First-principles data

* gas-phase silylation TiCpCl3 + SiH4 → Ti(SiH3)CpCl2 + HCl: CCSD(T)//ωB97X-D3(BJ) (remark: not checked against measurements) enthalpy change of the reaction at 298 K 134.9 kJ/mol
* the gas-phase ligand exchange SiBr4 + BH3 → SiHBr3 + BH2Br: CCSD(T)//ωB97X-D3(BJ) (remark: not checked against measurements) enthalpy change of the reaction at 298 K -11.3 kJ/mol
* gas-phase silylation Ru(EtCp)(dmpd) + SiH4 → Ru(SiH3)(dmpd) + EtCpH, EtCpH: 1-ethylcyclopentadiene, dmpd: 2,4-dimethylpentadienyl: r2SCAN-D4//ωB97X-D3(BJ) (remark: not checked against measurements) enthalpy change of the reaction at 298 K 252.8 kJ/mol
* the gas-phase abstraction ReF6 + SiH3 → ReF5 + SiH3F: r2SCAN-D4//ωB97X-D3(BJ) (remark: the same calculation in ωB97M-V missed its lab check on transition metals' reaction enthalpies; strong spin-orbit coupling is left out) enthalpy change of the reaction at 298 K -193.8 kJ/mol
* gas-phase reaction CF3CHCHC(CF3)O → CF2CCHC(CF3)O + HF: optB88-vdW//PBE0-D3(BJ) (remark: not checked against measurements) reaction enthalpy ΔrH at T = 298 K 168.7 kJ/mol
* gas-phase reaction AlH2Ph → AlH + C6H6: ωB97M(2)//PBE0-D3(BJ) (remark: not checked against measurements) reaction enthalpy ΔHr at T = 298 K 121.5 kJ/mol
* gas-phase abstraction Pt(MeCp)(CH3)3 + NH2 → Pt(cyclo[C(CH2)CHCHCHCH])(CH3)3 + NH3: PW6B95-D3(BJ)//ωB97X-D3(BJ) (remark: the same calculation in ωB97M-V missed its lab check on transition metals' reaction enthalpies) enthalpy change of the reaction at 298 K -67.2 kJ/mol
* gas-phase reaction BCl2(NEtMe) → BCl2(NHMe) + C2H4: r2SCAN-D4//PBE0-D3(BJ) (remark: not checked against measurements) reaction enthalpy ΔHr at T = 298 K 82.5 kJ/mol
* formation of GeH3GeH3 from GeH4 and GeH2 via gas-phase insertion: PBE0-D3(BJ)//ωB97X-D3(BJ) enthalpy change of the reaction at 298 K -201.0 kJ/mol
* bimolecular gas-phase exchange RuCl2(CO)3 + Si2H6 → RuHCl(CO)3 + SiH3SiH2Cl: CCSD(T)//ωB97X-D3(BJ) (remark: not checked against measurements) enthalpy change of the reaction at 298 K -76.4 kJ/mol
* gas-phase reaction Co(CO)4 → Co(CO)3 + CO: ωB97M-V//PBE0-D3(BJ) (remark: this method missed its lab check; unsure, as CCSD(T) disagrees) reaction enthalpy ΔrH at T = 298 K 104.3 kJ/mol
* gas-phase silylation Pt(MeCp)(CH3)3 + SiH4 → Pt(SiH3)(CH3)3 + MeCpH, MeCpH: 1-methylcyclopentadiene: ωB97M-V//ωB97X-D3(BJ) (remark: not checked against measurements; a species has a lower, rearranged form) enthalpy change of the reaction at 298 K 79.5 kJ/mol, Gibbs free energy of the products relative to the reactants at 100 °C and 1 bar 60.3 kJ/mol, Gibbs free energy of the products relative to the reactants at 200 °C and 1 bar 54.9 kJ/mol, Gibbs free energy of the products relative to the reactants at 300 °C and 1 bar 49.5 kJ/mol, Gibbs free energy of the products relative to the reactants at 400 °C and 1 bar 44.1 kJ/mol
* gas-phase reaction CH3CH2OH + SiCl(OSiH3)3 → HCl + Si(OSiH3)3(OCH2CH3), second reactant: a molecular model of a chloride; surface modeled: silica: r2SCAN-D4//ωB97X-D3(BJ) (remark: not checked against measurements) enthalpy change of the reaction at 298 K -19.7 kJ/mol
* gas-phase reaction Si(nPr)(NMe2)3 → SiH(NMe2)3 + propene: ωB97M(2)//PBE0-D3(BJ) (remark: not checked against measurements) reaction enthalpy ΔHr at T = 298 K 118.3 kJ/mol
* the gas-phase reaction Ta(OMe)5 + NH3 → Ta(NH2)(OMe)4 + MeOH: ωB97M-V//PBE0-D3(BJ) (remark: not checked against measurements) reaction enthalpy ΔHr at T = 298 K 45.9 kJ/mol, ΔGr at 298 K and 1 bar 41 kJ/mol, ΔGr at 500 K and 1 bar 38 kJ/mol, ΔGr at 700 K and 1 bar 34 kJ/mol
* gas-phase reaction Hf(CH3)2Cp2 + B(OH)(OSiH3)2 → Hf(OB(OSiH3)2)(CH3)Cp2 + CH4, second reactant: a molecular model of boron's hydroxyl; surface modeled: silica: r2SCAN-D4//ωB97X-D3(BJ) (remark: not checked against measurements) enthalpy change of the reaction at 298 K -185.2 kJ/mol